ordered Cs0.5Na0.5C in Pbcm, C-site N (N_C) (5-fold site), 1 out of 16 by r2SCAN => lattice parameter a 8.135 angstrom, cell parameter along the b axis 6.991 angstrom, cell parameter along the c axis 6.533 angstrom, avg. dopant–NN distance 1.209 angstrom, change in cell volume per atom -0.677 %